Relaxed structures from a DFT study of the ligand transfer F* + AlCl(CH3)2 → CH3* + AlFCl(CH3), which hands CH3 to a top La atom (originally bonded to 9 F; already with 2 CH3 in place of as many F) on LaF3(0001)

They can include metastable forms and reference structures, such as a clean host or a free molecule. Learned potentials proposed many of the starting structures, and made any amorphous part.

A slab (C2F79H6La27), relaxed in r2SCAN+rVV10 with the first 24 atoms held:
114
Lattice="12.3864 0 0 6.1932 10.727 0 0 0 27.5" pbc="T T F"
F 9.851 0.834 6.003
F 6.738 0.966 6.004
F 1.99 1.778 6.003
F 3.66 4.408 6.004
F 12.938 4.535 6
F 8.18 5.353 6.004
F 9.845 7.982 6
F 6.738 8.114 6.003
F 14.376 8.937 6
F 10.323 3.577 6.57
F 16.513 7.152 6.57
F 10.322 10.725 6.57
F 0 0 7.025
F 6.193 3.575 7.03
F 12.386 7.151 7.018
La 8.314 2.275 7.205
La 4.007 2.389 7.205
La 12.455 2.486 7.204
La 14.505 5.848 7.205
La 10.198 5.968 7.205
La 6.259 6.062 7.205
La 8.312 9.424 7.204
La 16.392 9.543 7.204
La 12.455 9.638 7.205
F 8.256 0.002 8.004
F 2.066 3.575 8.003
F 8.257 7.149 8.005
F 2.265 0.896 8.419
F 5.834 1.162 8.422
F 10.477 1.52 8.416
F 8.47 4.467 8.419
F 12.028 4.74 8.41
F 4.281 5.099 8.414
F 14.649 8.047 8.407
F 5.833 8.315 8.414
F 10.48 8.66 8.406
F 8.126 2.123 9.61
F 12.679 2.411 9.607
F 3.968 2.634 9.607
F 14.317 5.703 9.606
F 6.485 5.967 9.604
F 10.171 6.197 9.609
F 8.133 9.268 9.605
F 12.674 9.548 9.613
F 16.344 9.78 9.601
F 4.126 0.002 10.376
F 10.323 3.568 10.417
F 4.133 7.154 10.386
La 6.191 1.145 10.848
La 2.102 1.219 10.847
La 10.282 1.205 10.84
F 6.188 3.574 10.843
La 12.388 4.723 10.837
La 4.089 4.794 10.838
La 8.297 4.789 10.845
F 12.39 7.157 10.843
La 6.201 8.292 10.835
La 10.284 8.369 10.833
La 14.495 8.366 10.83
F 6.197 10.721 10.8
F 8.25 0.001 11.303
F 2.07 3.575 11.304
F 8.261 7.148 11.284
F 4.247 2.097 12.061
F 12.134 2.362 12.065
F 8.38 2.616 12.073
F 10.461 5.711 12.07
F 5.916 5.973 12.06
F 14.612 6.2 12.061
F 16.657 9.296 12.052
F 12.076 9.577 12.079
F 8.427 9.792 12.066
F 12.758 4.721 13.243
F 10.099 8.053 13.241
F 14.299 8.674 13.237
F 10.116 0.915 13.254
F 6.489 1.188 13.328
F 1.938 1.46 13.324
F 3.959 4.478 13.26
F 8.105 5.082 13.269
F 6.552 8.314 13.252
F 10.332 3.588 13.655
F 16.513 7.156 13.654
F 10.336 10.723 13.761
La 4.103 2.263 14.476
La 8.39 2.411 14.473
La 12.322 2.495 14.462
La 10.267 5.873 14.475
La 14.576 5.96 14.462
La 6.118 6.066 14.468
La 16.462 9.426 14.452
La 8.38 9.55 14.474
La 12.338 9.625 14.484
F 12.401 7.143 14.603
F 18.561 10.722 14.587
F 6.206 3.591 14.69
F 2.076 3.574 15.079
F 8.241 7.153 15.1
F 14.474 10.724 15.063
F 10.409 1.789 15.672
F 8.762 4.415 15.682
F 11.862 4.562 15.656
F 4.196 5.378 15.678
F 14.893 7.995 15.651
F 5.639 8.122 15.666
F 10.424 8.822 15.653
C 2.47 0.803 16.296
C 5.74 1.013 16.322
H 1.388 0.72 16.508
H 6.773 1.3 16.579
H 5.574 0.091 16.908
H 2.757 1.704 16.86
H 5.14 1.735 16.904
H 9.125 10.721 16.888

A slab (AlC4ClF79H12La27), relaxed in r2SCAN+rVV10 with the first 24 atoms held:
124
Lattice="12.3864 0 0 6.1932 10.727 0 0 0 27.5" pbc="T T F"
F 9.851 0.834 6.003
F 6.738 0.966 6.004
F 1.99 1.778 6.003
F 3.66 4.408 6.004
F 12.938 4.535 6
F 8.18 5.353 6.004
F 9.845 7.982 6
F 6.738 8.114 6.003
F 14.376 8.937 6
F 10.323 3.577 6.57
F 16.513 7.152 6.57
F 10.322 10.725 6.57
F 0 0 7.025
F 6.193 3.575 7.03
F 12.386 7.151 7.018
La 8.314 2.275 7.205
La 4.007 2.389 7.205
La 12.455 2.486 7.204
La 14.505 5.848 7.205
La 10.198 5.968 7.205
La 6.259 6.062 7.205
La 8.312 9.424 7.204
La 16.392 9.543 7.204
La 12.455 9.638 7.205
F 2.065 3.575 8.027
F 8.258 7.152 8.025
F 14.451 10.725 8.024
F 2.281 0.914 8.413
F 5.84 1.137 8.405
F 10.456 1.527 8.401
F 8.484 4.487 8.431
F 12.029 4.711 8.408
F 4.261 5.109 8.411
F 14.677 8.062 8.405
F 5.838 8.289 8.407
F 10.454 8.673 8.4
F 8.085 2.155 9.598
F 12.647 2.328 9.614
F 4.043 2.649 9.601
F 14.264 5.756 9.603
F 6.471 5.915 9.61
F 10.241 6.223 9.61
F 8.078 9.327 9.61
F 12.656 9.477 9.601
F 16.429 9.797 9.598
F 4.127 0.005 10.315
F 10.31 3.58 10.362
F 4.137 7.146 10.355
La 2.11 1.198 10.845
La 6.176 1.15 10.821
La 10.298 1.224 10.819
La 12.361 4.736 10.841
La 4.111 4.798 10.842
La 6.183 8.297 10.84
La 14.497 8.343 10.832
La 10.303 8.384 10.829
La 8.298 4.795 10.88
F 0.006 0.001 11.021
F 6.201 3.569 11.001
F 12.39 7.158 11.019
F 14.448 3.574 11.269
F 8.269 7.166 11.279
F 14.449 10.725 11.263
F 4.178 2.066 12.046
F 8.475 2.564 12.044
F 16.558 9.242 12.041
F 12.09 9.676 12.046
F 12.092 2.506 12.073
F 10.357 5.664 12.074
F 5.965 6.045 12.07
F 14.693 6.139 12.051
F 8.533 9.741 12.068
F 10.242 0.919 13.24
F 4.106 4.468 13.243
F 10.343 8.054 13.243
F 6.471 8.481 13.236
F 14.216 8.515 13.241
F 6.449 1.27 13.285
F 1.848 1.357 13.304
F 12.647 4.913 13.255
F 8.033 4.899 13.352
F 4.126 0.03 13.741
F 4.155 7.132 13.661
F 10.288 3.622 13.759
La 8.355 2.356 14.41
La 16.517 9.403 14.438
La 4.114 2.279 14.468
La 12.276 2.466 14.465
La 10.386 5.926 14.523
La 6.1 6.015 14.509
La 14.569 6.003 14.458
La 8.356 9.602 14.476
La 12.289 9.615 14.452
F 12.355 0.01 14.781
F 6.22 3.555 14.847
F 14.442 3.575 14.895
F 8.264 7.14 14.87
F 12.432 7.172 14.853
F 14.47 10.69 14.887
F 5.698 8.102 15.649
F 10.345 8.926 15.624
F 10.308 1.784 15.67
F 11.91 4.463 15.668
F 4.117 5.314 15.658
F 15.011 8.01 15.662
F 8.724 4.378 15.856
C 2.508 0.901 16.294
C 5.797 0.966 16.289
H 1.431 0.862 16.534
H 6.84 1.225 16.54
H 2.838 1.796 16.847
H 2.953 0.083 16.885
H 5.606 0.06 16.893
H 5.226 1.719 16.861
H 6.671 6.637 17.243
H 5.96 5.001 17.309
Cl 10.11 6.394 17.525
Al 8.548 4.832 17.6
C 6.764 5.641 17.692
H 9.982 2.84 18.3
H 8.278 2.457 18.537
C 9.025 3.254 18.628
H 6.499 5.803 18.743
H 9.114 3.47 19.696

A slab (AlC4ClF79H12La27), relaxed in r2SCAN+rVV10 with the first 24 atoms held:
124
Lattice="12.3864 0 0 6.1932 10.727 0 0 0 27.5" pbc="T T F"
F 9.851 0.834 6.003
F 6.738 0.966 6.004
F 1.99 1.778 6.003
F 3.66 4.408 6.004
F 12.938 4.535 6
F 8.18 5.353 6.004
F 9.845 7.982 6
F 6.738 8.114 6.003
F 14.376 8.937 6
F 10.323 3.577 6.57
F 16.513 7.152 6.57
F 10.322 10.725 6.57
F 0 0 7.025
F 6.193 3.575 7.03
F 12.386 7.151 7.018
La 8.314 2.275 7.205
La 4.007 2.389 7.205
La 12.455 2.486 7.204
La 14.505 5.848 7.205
La 10.198 5.968 7.205
La 6.259 6.062 7.205
La 8.312 9.424 7.204
La 16.392 9.543 7.204
La 12.455 9.638 7.205
F 8.255 -0.001 8.023
F 14.451 3.578 8.021
F 8.26 7.151 8.024
F 2.273 0.912 8.408
F 5.842 1.143 8.423
F 10.461 1.526 8.408
F 8.485 4.482 8.429
F 12.033 4.712 8.401
F 4.261 5.105 8.412
F 14.673 8.058 8.406
F 5.84 8.296 8.405
F 10.457 8.675 8.386
F 8.096 2.151 9.613
F 12.659 2.356 9.616
F 4.008 2.647 9.606
F 14.267 5.752 9.608
F 6.473 5.921 9.604
F 10.259 6.223 9.602
F 8.094 9.319 9.602
F 12.649 9.463 9.608
F 16.41 9.791 9.601
F 4.134 0.013 10.315
F 10.304 3.57 10.368
F 4.14 7.144 10.351
La 2.114 1.203 10.839
La 10.279 1.218 10.837
La 12.366 4.721 10.821
La 4.105 4.798 10.845
La 6.194 8.289 10.83
La 14.503 8.338 10.837
La 10.309 8.393 10.801
La 6.188 1.149 10.853
La 8.283 4.771 10.877
F 0.003 0.001 10.977
F 6.185 3.564 10.954
F 12.392 7.149 11.034
F 14.446 3.576 11.287
F 8.284 7.152 11.257
F 14.443 10.71 11.266
F 16.588 9.234 12.048
F 4.21 2.055 12.059
F 12.076 2.485 12.078
F 8.422 2.572 12.088
F 10.374 5.636 12.052
F 5.952 6.013 12.06
F 14.7 6.152 12.06
F 8.508 9.747 12.054
F 12.08 9.679 12.061
F 10.148 0.891 13.232
F 10.315 8.048 13.198
F 6.524 8.377 13.216
F 1.886 1.423 13.278
F 4.086 4.454 13.253
F 12.653 4.891 13.25
F 8.062 4.973 13.326
F 14.235 8.552 13.254
F 6.454 1.246 13.361
F 4.167 7.142 13.672
F 10.281 3.589 13.775
F 10.279 10.72 13.754
La 10.398 5.926 14.414
La 16.494 9.419 14.448
La 4.108 2.253 14.48
La 8.381 2.341 14.531
La 12.323 2.48 14.464
La 6.121 6.026 14.504
La 14.59 6.003 14.461
La 8.326 9.554 14.457
La 12.266 9.612 14.473
F 18.561 10.722 14.613
F 6.239 3.553 14.838
F 12.439 7.167 14.824
F 8.286 7.133 14.934
F 14.456 3.593 14.956
F 14.454 10.688 14.97
F 10.44 1.699 15.636
F 5.743 8.149 15.63
F 10.315 8.77 15.619
F 11.868 4.525 15.668
F 4.137 5.338 15.658
F 15.015 7.996 15.677
F 8.787 4.597 15.786
C 5.55 0.779 16.297
C 2.344 0.899 16.282
H 1.288 1.121 16.519
H 6.569 0.514 16.621
H 4.889 0.041 16.772
H 2.546 -0.001 16.894
H 2.887 1.665 16.861
H 5.383 1.702 16.876
H 5.84 5.065 17.244
H 6.694 6.627 17.335
Al 8.421 4.671 17.552
Cl 8.164 2.49 17.688
C 6.695 5.588 17.686
H 10.213 6.446 17.98
H 10.915 4.836 18.15
C 10.023 5.432 18.356
H 6.436 5.668 18.748
H 9.939 5.531 19.441

A slab (AlC4ClF79H12La27), relaxed in r2SCAN+rVV10 with the first 24 atoms held:
124
Lattice="12.3864 0 0 6.1932 10.727 0 0 0 27.5" pbc="T T F"
F 9.851 0.834 6.003
F 6.738 0.966 6.004
F 1.99 1.778 6.003
F 3.66 4.408 6.004
F 12.938 4.535 6
F 8.18 5.353 6.004
F 9.845 7.982 6
F 6.738 8.114 6.003
F 14.376 8.937 6
F 10.323 3.577 6.57
F 16.513 7.152 6.57
F 10.322 10.725 6.57
F 0 0 7.025
F 6.193 3.575 7.03
F 12.386 7.151 7.018
La 8.314 2.275 7.205
La 4.007 2.389 7.205
La 12.455 2.486 7.204
La 14.505 5.848 7.205
La 10.198 5.968 7.205
La 6.259 6.062 7.205
La 8.312 9.424 7.204
La 16.392 9.543 7.204
La 12.455 9.638 7.205
F 8.258 0 8.023
F 14.45 3.577 8.017
F 8.258 7.151 8.02
F 2.279 0.909 8.415
F 5.836 1.145 8.422
F 10.46 1.521 8.408
F 8.485 4.481 8.406
F 12.029 4.718 8.408
F 4.262 5.101 8.431
F 14.668 8.058 8.403
F 5.839 8.299 8.398
F 10.457 8.678 8.404
F 8.09 2.164 9.602
F 12.665 2.354 9.606
F 4.004 2.648 9.609
F 14.268 5.743 9.613
F 6.482 5.931 9.596
F 10.226 6.217 9.6
F 8.092 9.317 9.604
F 12.656 9.486 9.609
F 16.412 9.784 9.609
F 4.129 7.134 10.34
F 4.129 0.018 10.357
F 10.321 3.565 10.363
La 2.101 1.207 10.849
La 10.285 1.218 10.836
La 12.368 4.727 10.837
La 8.303 4.777 10.82
La 6.181 8.295 10.815
La 14.495 8.334 10.835
La 10.293 8.386 10.835
La 6.185 1.157 10.851
La 4.083 4.791 10.875
F 6.187 3.586 10.96
F 12.384 7.152 11
F 6.189 10.721 10.97
F 14.443 3.578 11.306
F 8.259 7.15 11.256
F 14.447 10.715 11.274
F 10.377 5.666 12.044
F 5.897 6.049 12.044
F 4.191 2.131 12.059
F 12.133 2.455 12.058
F 8.421 2.569 12.054
F 14.69 6.147 12.073
F 16.583 9.196 12.065
F 12.083 9.66 12.066
F 8.494 9.755 12.059
F 10.22 0.89 13.223
F 8.042 4.998 13.236
F 10.226 8.049 13.237
F 6.526 8.368 13.221
F 14.216 8.532 13.238
F 6.425 1.295 13.318
F 1.891 1.378 13.308
F 12.66 4.871 13.258
F 4.106 4.534 13.396
F 10.308 3.559 13.63
F 4.137 0.006 13.738
F 4.118 7.118 13.772
La 10.295 5.839 14.449
La 6.168 6.068 14.419
La 4.126 2.247 14.477
La 8.364 2.424 14.467
La 12.297 2.465 14.457
La 14.481 6.024 14.523
La 16.491 9.423 14.458
La 8.372 9.579 14.472
La 12.307 9.608 14.477
F 18.558 10.718 14.683
F 6.192 3.616 14.849
F 12.362 7.151 14.778
F 8.268 0.001 14.907
F 2.087 3.589 14.906
F 8.272 7.144 14.976
F 10.353 1.758 15.645
F 11.784 4.453 15.638
F 5.735 8.103 15.629
F 8.751 4.447 15.651
F 14.926 8.098 15.654
F 10.357 8.886 15.656
F 4.267 5.504 15.98
C 2.481 0.856 16.28
C 5.786 0.935 16.301
H 1.413 0.686 16.511
H 6.784 1.329 16.555
H 2.679 1.806 16.801
H 5.728 0.003 16.893
H 3.018 0.117 16.894
H 5.122 1.582 16.897
Cl 14.081 5.567 17.464
Al 3.898 5.581 17.768
H 16.433 8.126 17.969
H 3.913 3.02 18.213
H 5.56 3.653 18.173
H 5.604 7.414 18.383
C 4.534 3.879 18.483
C 4.522 7.282 18.474
H 4.281 7.365 19.538
H 4.547 3.907 19.577

A slab (C3F78H9La27), relaxed in r2SCAN+rVV10 with the first 24 atoms held:
117
Lattice="12.3864 0 0 6.1932 10.727 0 0 0 27.5" pbc="T T F"
F 9.851 0.834 6.003
F 6.738 0.966 6.004
F 1.99 1.778 6.003
F 3.66 4.408 6.004
F 12.938 4.535 6
F 8.18 5.353 6.004
F 9.845 7.982 6
F 6.738 8.114 6.003
F 14.376 8.937 6
F 10.323 3.577 6.57
F 16.513 7.152 6.57
F 10.322 10.725 6.57
F 0 0 7.025
F 6.193 3.575 7.03
F 12.386 7.151 7.018
La 8.314 2.275 7.205
La 4.007 2.389 7.205
La 12.455 2.486 7.204
La 14.505 5.848 7.205
La 10.198 5.968 7.205
La 6.259 6.062 7.205
La 8.312 9.424 7.204
La 16.392 9.543 7.204
La 12.455 9.638 7.205
F 14.449 3.583 8.002
F 8.265 7.149 8.005
F 14.446 10.722 8.006
F 2.25 0.898 8.41
F 5.832 1.158 8.431
F 10.485 1.504 8.403
F 8.478 4.47 8.425
F 12.024 4.731 8.412
F 4.276 5.099 8.427
F 14.656 8.045 8.411
F 5.843 8.328 8.398
F 10.475 8.673 8.41
F 8.157 2.096 9.598
F 12.667 2.425 9.611
F 3.919 2.622 9.599
F 14.289 5.729 9.62
F 6.498 6.011 9.588
F 10.22 6.206 9.618
F 8.151 9.277 9.608
F 12.655 9.507 9.622
F 16.345 9.757 9.606
F 4.125 0.032 10.409
F 10.302 3.557 10.431
F 4.151 7.141 10.395
F 6.187 3.577 10.655
F 6.195 10.722 10.725
La 2.087 1.228 10.835
La 6.207 1.16 10.85
La 10.282 1.191 10.817
La 12.362 4.722 10.845
La 4.088 4.773 10.845
La 8.279 4.798 10.845
La 6.212 8.298 10.814
La 14.508 8.348 10.84
La 10.294 8.39 10.842
F 12.394 7.156 10.97
F 8.29 7.15 11.248
F 14.438 3.6 11.3
F 14.43 10.702 11.262
F 5.948 5.879 12.035
F 4.315 2.224 12.053
F 12.117 2.34 12.078
F 8.264 2.63 12.058
F 10.43 5.659 12.085
F 14.689 6.203 12.079
F 16.682 9.286 12.078
F 12.048 9.621 12.094
F 8.405 9.808 12.082
F 9.885 0.87 13.16
F 2.015 1.66 13.238
F 6.686 8.13 13.161
F 12.727 4.778 13.281
F 8.133 5.04 13.298
F 10.152 8.041 13.283
F 14.268 8.634 13.279
F 6.429 1.181 13.358
F 4.02 4.569 13.353
F 10.357 3.482 13.687
F 4.195 7.237 13.731
F 4.032 0.019 13.788
F 12.382 0.008 14.09
La 6.133 6.065 14.441
La 4.087 2.287 14.454
La 8.376 2.369 14.452
La 12.431 2.458 14.482
La 10.307 5.781 14.48
La 14.619 6.063 14.474
La 8.276 9.456 14.493
La 12.228 9.619 14.491
La 16.438 9.558 14.489
F 6.214 3.586 14.649
F 12.385 7.143 14.772
F 8.156 0.009 15.114
F 2.132 3.675 15.084
F 8.286 7.049 15.134
F 10.51 1.42 15.545
F 5.911 8.431 15.547
F 8.827 4.294 15.713
F 11.828 4.441 15.711
F 14.991 8.062 15.713
F 10.325 8.92 15.715
C 2.071 0.842 16.238
C 5.598 1.013 16.335
C 4.277 5.513 16.313
H 1.017 0.629 16.512
H 6.409 1.723 16.568
H 4.843 4.604 16.592
H 2.637 0.105 16.834
H 2.282 1.784 16.767
H 4.79 6.345 16.828
H 5.87 0.116 16.918
H 4.746 1.39 16.932
H 3.35 5.412 16.901
